DFT results

Formula, Space group, Method, Remark, Theoretical VBM–CBM gap [eV]
monoclinic Ca2RhSbO6, P2_1/c, HSE06, -, 2.5
tetragonal CsNi(CN)2Cl, I4/mmm, HSE06, -, 4.0
Zn4TeSe2S, I-42m, r²SCAN, -, 1.9
CaC2, Immm, HSE06, -, 3.8
RbGeBr2F, P21/m, HSE06, -, 4.4
LiCuP3O9, P212121, HSE06, -, 4.5
Ni5GeAs, P4/mmm, r²SCAN, -, 0.0
K3Nd2TmSe6, C2/m, r2SCAN+rVV10, 4f levels left out, 2.2